* 4H-silicon carbide, O substitutional on C paired with a S substitutional on C, 4H polytype, charge +1, spin 1/2, on the hexagonal site of C and the hexagonal site of C, about C1 symmetry, nucleus: O with 3 Si at 1.77 to 1.87 Å, part of the defect, 1.81 Å from the atom with the most spin: r2SCAN on HSE06 geometries (remark: probably depends on the cell's size; sensitive to the k-mesh; in a test radical the isotropic part was over 25% off the all-electron value) isotropic ¹⁷O hyperfine coupling a -94.1 MHz, axial ¹⁷O hyperfine coupling b (A∥ = a + 2b) -1.57 MHz
* the reaction Ni(CH2CHCH)* → Ni* + CH2CHCH* on Ni/Si-terminated NiSi(010) (axes b < a < c): r2SCAN+rVV10//rev-vdW-DF2 (remark: the same calculation in rev-vdW-DF2 missed its lab check) activation barrier from the adsorbed reactant 0.91 eV
* amorphous In-Ga-O with In:Ga = 1:5, Ga atom (bonded to 5 O; 2.81 Å from the defect) at an O vacancy (charge +2; the missing O was bonded to 1 In and 2 Ga; nearest metals Ga at 2.2 Å, Ga at 2.4 Å, Ga at 2.8 Å, Ga at 2.8 Å and In at 2.9 Å): r²SCAN (remark: such values missed their lab check; a learned potential made the glass) quadrupole coupling C_Q of ⁷¹Ga 9.5 MHz, field-gradient asymmetry η 0.77
* 2H-tungsten diselenide [P6_3/mmc], N substitutional on Se paired with a Nb substitutional on W, 2H polytype, at the measured lattice, charge -1, Cs symmetry, local vibrational mode: the highest of 3: HSE06 harmonic wavenumber 602 cm-1
* O vacancy with 2 added F near the interface of Al2O3 on Ga-terminated GaAs(001), 0.1 Å into the amorphous Al2O3 from interface 1, the upper cation-terminated (001) face of GaAs against Al2O3: HSE06 (remark: one site in one model) net spin moment (charge state 0) 0.00 μB
* monoclinic ZrO2 [P21/c], F on O's site next to Mg on Zr's site, in its lowest form at each charge: DD-r2SCAN (remark: not checked against measurements) lowest principal value of the elastic dipole (positive if it expands the crystal) (charge -1, Fermi level at the valence band top) -4.7 eV, middle principal value of the elastic dipole (positive if it expands the crystal) (charge -1, Fermi level at the valence band top) 0.0 eV, highest principal value of the elastic dipole (positive if it expands the crystal) (charge -1, Fermi level at the valence band top) 3.2 eV
* Al(C2H5)3 adsorbed on the N(CH3)2-precovered (3.4 nm⁻²), Al/Sc-terminated Al3Sc(111) surface, supercell area of 1.16 nm²: rev-vdW-DF2 (remark: this method missed its lab check on clean surfaces; it binds differently on the clean surface) change in adsorption energy from the clean surface (positive if weaker) 0.86 eV
* hafnium mononitride (HfN) [Fm-3m], substitutional Pd on the Hf site at the coherent (111) twin boundary with the mirror plane on the cation layer: PBEsol on r2SCAN geometries (remark: not checked against measurements; the reference site may not be converged; a lower structure may be missing) segregation energy (on the site nearest the fault plane, negative if bound) 0.162 eV, segregation energy (on the site near the fault that is lowest in r2SCAN, but not in this method, negative if bound) 0.190 eV